Computed values

α-SiO$_{2}$ (quartz) (10-10) with 7.6 vicinal Si–OH per nm², etch step (*O)3Si(OH) + HF(g) + H2O(g) → (*O)3SiF + H2O(g) + H2O(g) (HF replacing OH, with H2O as the proton's relay), 1.31 nm² supercell by HSE06-D3(BJ)//r2SCAN+rVV10 (remark: r2SCAN+rVV10 missed its lab check on barriers; the saddle may be that of another motion) => energy barrier from the adsorbed reactants to the transition state 1.32 eV, E(TS) − E(separated reactants) -0.02 eV, backward barrier from the surface-bound products 1.30 eV, overall activation barrier including desorption (largest uphill energy difference from any state to a later one) 1.40 eV